Simulation summary

crystal  system  method  remark  transition-state energy relative to the gas-phase molecule and pristine glass [eV]  energy barrier relative to the most stable pre-reaction complex at the bond [eV]
hydrogenated amorphous silicon carbide (a-SiC:H, 42 at.% H, Si$_{40}$C$_{44}$H$_{60}$ cell)  reaction Si-H + H2O → Si-OH + H2 of one molecule with one Si-H bond, one bond (r = 1.49 Å) selected for low E$_{TS}$, attacked Si with r(Si–H) = 1.49 Å and r(Si–C) = 1.86/1.90/1.92 Å, leaving H CN = 1 (Si)  r2SCAN on r2SCAN+rVV10 geometries  barely checked against measurements; the glass is a bond-switching model; probably about 0.2 eV too low, to judge by coupled cluster on molecules  1.39  1.63